According to r²SCAN, TaGeSi (P3212) has an imaginary dielectric function ε_2 (interband only) at 3 eV of 24 and an imaginary dielectric function ε_2 (interband only) at 5 eV of 19.